Computed values

InAlAsSb (space group P4/mmm), on the lattice of InGaAsSb by r2SCAN -> bulk modulus 66 GPa
MoCoGaC (space group P-3m1) by PET-OMat-S (machine-learned potential) -> bulk modulus 176 GPa
Mg2FeCu3 (space group R-3m) by EAM (force field) (remark: not the ground state) -> bulk modulus 110 GPa
PdSi (space group Pm-3m) by PET-OMat-S (machine-learned potential) -> bulk modulus 166 GPa
Nb8Ni (space group I4/mmm) by MACE-MPA-0 (machine-learned potential) -> bulk modulus 185 GPa
Ba2CaS3 (space group P-3m1) by r2SCAN -> bulk modulus 49 GPa
LiBiOSe (space group P4/nmm) by SevenNet-l3i5 (machine-learned potential) -> bulk modulus 70 GPa
Ti2Au4Cd3 (space group P-3m1) by r2SCAN -> bulk modulus 121 GPa
Mg5HgSSe5 (space group R3) by PET-MAD-S 1.6 (machine-learned potential) -> bulk modulus 48 GPa
La3Hg2Sn4 (space group C2/m) by r2SCAN -> bulk modulus 57 GPa
MnCuSn (space group Pnma) by PET-OMat-S (machine-learned potential) -> bulk modulus 72 GPa
BaCu3Si (space group P4/nmm) by SevenNet-0 (machine-learned potential) -> bulk modulus 54 GPa
Cd2PtO4 (space group Cmmm) by r2SCAN -> bulk modulus 120 GPa
ZnTlGaSe2Te2 (space group C2), on the lattice of ZnInGaSe2Te2 by PBEsol -> bulk modulus 35 GPa
TaIr2Co (space group Amm2), on the lattice of MoIr2Co by PBEsol -> bulk modulus 378 GPa
Cs3FeO4 (space group I4/mmm) by MACE-MPA-0 (machine-learned potential) -> bulk modulus 26 GPa
Ti5Ir6Al (space group Immm) by r2SCAN -> bulk modulus 246 GPa
C10H8ClNO2S (space group P-1) by SevenNet-0+D3(BJ) (machine-learned potential) -> bulk modulus 10 GPa
CuAgMgSiSe2Te2 (space group C2) by PET-OMat-S (machine-learned potential) -> bulk modulus 47 GPa
Ta3Ru3Cu4 (space group P3m1) by MACE-MPA-0 (machine-learned potential) -> bulk modulus 169 GPa
Pb3Sn2HgTe6 (space group C2/m) by PBEsol -> bulk modulus 46 GPa
Cu4Rh2NiAl7 (space group C2/m) by PBEsol -> bulk modulus 160 GPa
Sc3InO (space group Pm-3m) by r2SCAN -> bulk modulus 106 GPa
Sn3AsO4F3 (space group R3) by SevenNet-0 (machine-learned potential) -> bulk modulus 9 GPa
HfZrAg (space group P4/nmm) by N12 -> bulk modulus 112 GPa
Ga2Al4N5P (space group P3m1) by PET-OMat-S (machine-learned potential) -> bulk modulus 151 GPa
Ni3Bi (space group I4/mmm) by PBEsol -> bulk modulus 161 GPa
InGaSSe (space group P3m1) by rev-vdW-DF2 -> bulk modulus 28 GPa
L21 TiCo2Ga by PET-OMat-S (machine-learned potential) -> bulk modulus 176 GPa
Ga4AlSb5 (space group Cm) by PET-MAD-S 1.6 (machine-learned potential) -> bulk modulus 49 GPa
Cr2FeNi3 (space group P4/mmm) by PBEsol -> bulk modulus 244 GPa
CoRuAs (space group F-43m) by PET-OMat-S (machine-learned potential) -> bulk modulus 194 GPa